Computed values

At the G₀W₀@r2SCAN level, V4AlSn (space group Cmmm) shows a τ$_{e}$ at 2 eV (G₀W₀) of 5.9 fs, an electron λ$_{inel}$ (2 eV, G₀W₀) of 1.38 nm, an electron λ$_{inel}$ (5 eV, G₀W₀) of 0.7 nm, a quasihole lifetime at 2 eV from one-shot GW of 3.1 fs and a G0W0 hole inelastic mean free path at 2 eV of 0.8 nm.

According to r2SCAN+rVV10 with independent particles and HSE06's gap, at long wavelengths, Co3(C2O4)(SeO3)2 (space group C2/m) (gap: HSE06, wavelength: 193, thickness: 500) has an independent-particle refractive index in the long-wavelength limit of 1.90 and a static birefringence Δn (IPA) of 0.180.

According to phonons alone in r2SCAN, at 300 K, Hf2O (space group P-31m) has an electron MFP at 300 K from r²SCAN of 9.3 nm.

According to r2SCAN, Mg2NbN3 (space group P21/c) has a calculated energy band gap of 1.62 eV.